DFT results

| Compound | System | Functional | Remark | Result |
|---|---|---|---|---|
| 0°-aligned SnSe₂-on-HfSe₂ heterobilayer in the AbC AbC registry | registry given bottom first, anions in caps, strained to a shared lattice constant a | DFT (LDA) | not checked against measurements | van der Waals gap (distance between facing atomic planes) 2.860 angstrom; potential step (top vacuum minus bottom vacuum) -67.7 mV; interlayer shear mode (SM) frequency for rigid layers 16.2 1/cm; rigid-layer compressional mode frequency 30.7 1/cm |
| amorphous HfO2 with 6.7 OH per nm² | reaction O-H* + MoCl5 → O-MoCl4* + HCl at a full inhibitor layer of aniline (bound by aniline + OH* → C6H6N* + H2O; 4.2 per nm²), less one molecule per cell,, 1.19 nm² cell, gas at 10 Pa | transition-state theory on r2SCAN+rVV10 | not checked against measurements; one patch of a glass that a learned potential made; other bonds change too; with estimated vibrations | log₁₀ of the net reaction rate per surface site (s⁻¹) at 250 °C, side reactions ignored 4.1; log₁₀ of the net reaction rate per surface site (s⁻¹) at 400 °C, side reactions ignored 4.1; log₁₀ of the net reaction rate per surface site (s⁻¹) at 550 °C, side reactions ignored 3.8 |